First-principles data

Within r2SCAN+rVV10, Y6Sb2TeSe3 (space group C2/m) is found to have an average Bader charge of Y of 1.69 e, an average Bader charge of Sb of -1.84 e, an average Bader charge of Te of -1.47 e and an average Bader charge of Se of -1.67 e.

Within DFT (r2SCAN), Pt$_2$Li$_3$Ge$_2$ (space group R-3m) is found to have an average Bader charge of Li of 0.86 e, an average Bader charge of Pt of -1.39 e and an average Bader charge of Ge of 0.10 e.

Ce$_3$LiS$_6$ (space group Cmc2$_1$) was studied in DFT (r2SCAN), where its average Bader charge of Li equals 0.89 e, its average Bader charge of Ce equals 1.97 e and its average Bader charge of S equals -1.13 e.

Within r2SCAN+U, melilite-type MnEu$_2$Si$_2$O$_7$ is found to have an average Bader charge of Eu of 1.65 e, an average Bader charge of Mn of 1.50 e, an average Bader charge of Si of 3.30 e and an average Bader charge of O of -1.63 e.

NbKRbBr$_6$ (space group P-31c) was studied in r2SCAN+rVV10, where its average Bader charge of Rb equals 0.86 e, its average Bader charge of K equals 0.86 e, its average Bader charge of Nb equals 2.00 e and its average Bader charge of Br equals -0.62 e.

Within DFT (r2SCAN), PdMgGd (space group P-62m) is found to have an average Bader charge of Gd of 1.38 e, an average Bader charge of Mg of 1.32 e and an average Bader charge of Pd of -2.70 e.

Within DFT (r2SCAN), Sr5In4Sn (space group P4/mmm) is found to have an average Bader charge of Sr of 1.29 e, an average Bader charge of In of -1.25 e and an average Bader charge of Sn of -1.44 e.

Sr2Al2GeO7 (space group P21) was studied in DFT (r2SCAN), where its average Bader charge of Sr equals 1.66 e, its average Bader charge of Al equals 2.56 e, its average Bader charge of Ge equals 2.43 e and its average Bader charge of O equals -1.55 e.

Within r2SCAN+rVV10, CuYBaTe$_2$S (space group Cmcm) is found to have an average Bader charge of Ba of 1.41 e, an average Bader charge of Y of 1.89 e, an average Bader charge of Cu of 0.28 e, an average Bader charge of Te of -1.15 e and an average Bader charge of S of -1.29 e.

PdAcRbO$_3$ (space group C2/m) was studied in DFT (r2SCAN), where its average Bader charge of Rb equals 0.82 e, its average Bader charge of Pd equals 0.73 e, its average Bader charge of Ac equals 2.22 e and its average Bader charge of O equals -1.26 e.

Within r2SCAN+rVV10, Y$_3$SbS (space group Pnma) is found to have an average Bader charge of Y of 1.32 e, an average Bader charge of Sb of -2.13 e and an average Bader charge of S of -1.83 e.

Ga$_{10}$NiCoSc$_2$ (space group P4/mmm) was studied in DFT (r2SCAN), where its average Bader charge of Sc equals 1.42 e, its average Bader charge of Co equals -0.58 e, its average Bader charge of Ni equals -0.59 e and its average Bader charge of Ga equals -0.17 e.

Within r2SCAN+rVV10, ThLiCsTe$_3$ (space group Cmcm) is found to have an average Bader charge of Cs of 0.78 e, an average Bader charge of Li of 0.87 e, an average Bader charge of Th of 2.06 e and an average Bader charge of Te of -1.24 e.

Pd6Au5S (space group Immm) was studied in DFT (r2SCAN), where its average Bader charge of Pd equals 0.14 e, its average Bader charge of Au equals -0.11 e and its average Bader charge of S equals -0.29 e.

ReFr$_5$O$_6$ (space group C2/m) was studied in DFT (r2SCAN), where its average Bader charge of Fr equals 0.85 e, its average Bader charge of Re equals 3.06 e and its average Bader charge of O equals -1.22 e.

Within DFT (r2SCAN), PaK$_2$TeO$_6$ (space group P4mm) is found to have an average Bader charge of K of 0.85 e, an average Bader charge of Pa of 2.95 e, an average Bader charge of Te of 2.81 e and an average Bader charge of O of -1.25 e.

ZnPt$_2$Rh$_2$ (space group C2/m) was studied in DFT (r2SCAN), where its average Bader charge of Rh equals 0.02 e, its average Bader charge of Pt equals -0.35 e and its average Bader charge of Zn equals 0.65 e.

ThRa$_3$Se$_7$ (space group Imm2) was studied in r2SCAN+rVV10, where its average Bader charge of Ra equals 1.48 e, its average Bader charge of Th equals 2.24 e and its average Bader charge of Se equals -0.95 e.

Within DFT (r2SCAN), RhCo$_5$ (space group Amm2) is found to have an average Bader charge of Co of 0.09 e and an average Bader charge of Rh of -0.45 e.

PrBa$_2$SbO$_6$ (space group R-3) was studied in DFT (r2SCAN), where its average Bader charge of Ba equals 1.58 e, its average Bader charge of Pr equals 2.18 e, its average Bader charge of Sb equals 3.04 e and its average Bader charge of O equals -1.40 e.

Al$_3$Sc$_{12}$Y (space group P4/mmm) was studied in DFT (r2SCAN), where its average Bader charge of Sc equals 0.66 e and its average Bader charge of Al equals -2.37 e.

Within DFT (r2SCAN), Ni5Ge3 (space group C2/c) is found to have an average Bader charge of Ni of -0.11 e and an average Bader charge of Ge of 0.18 e.

VLi$_3$Se$_2$S$_2$ (space group Cmm2) was studied in r2SCAN+rVV10, where its average Bader charge of Li equals 0.88 e, its average Bader charge of V equals 1.51 e, its average Bader charge of Se equals -1.00 e and its average Bader charge of S equals -1.08 e.

Pt$_2$HfCa (space group P4/mmm) was studied in DFT (r2SCAN), where its average Bader charge of Ca equals 1.37 e, its average Bader charge of Hf equals 1.90 e and its average Bader charge of Pt equals -1.64 e.

Within r2SCAN+rVV10, CmSbSe (space group P4/nmm) is found to have a mean net Bader charge per curium atom of 1.66 e, an average Bader charge of Sb of -0.46 e and an average Bader charge of Se of -1.20 e.

Ga$_3$Zn$_2$Mg$_2$ (space group C2/m) was studied in DFT (r2SCAN), where its average Bader charge of Mg equals 1.55 e, its average Bader charge of Zn equals -0.95 e and its average Bader charge of Ga equals -0.40 e.

Within r2SCAN+rVV10, Th$_2$TlNa$_3$Te$_6$ (space group C2/m) is found to have an average Bader charge of Na of 0.86 e, an average Bader charge of Tl of 0.42 e, an average Bader charge of Th of 2.04 e and an average Bader charge of Te of -1.18 e.

ZnIrY (space group Pnma) was studied in DFT (r2SCAN), where its average Bader charge of Y equals 1.71 e, its average Bader charge of Ir equals -1.80 e and its average Bader charge of Zn equals 0.08 e.

FeEuCaSbO$_6$ (space group Pm) was studied in r2SCAN+U, where its average Bader charge of Ca equals 1.62 e, its average Bader charge of Eu equals 1.87 e, its average Bader charge of Fe equals 1.76 e, its average Bader charge of Sb equals 3.03 e and its average Bader charge of O equals -1.38 e.

Ti$_3$O$_3$N$_2$ (space group Cmcm) was studied in DFT (r2SCAN), where its average Bader charge of Ti equals 2.23 e, its average Bader charge of O equals -1.23 e and its average Bader charge of N equals -1.51 e.

Within DFT (r2SCAN), NbZn16 (space group Cmcm) is found to have an average Bader charge of Nb of 0.83 e and an average Bader charge of Zn of -0.05 e.

Within DFT (r2SCAN), Ti$_{10}$Ge$_7$ (space group P-31m) is found to have an average Bader charge of Ti of 1.17 e and an average Bader charge of Ge of -1.67 e.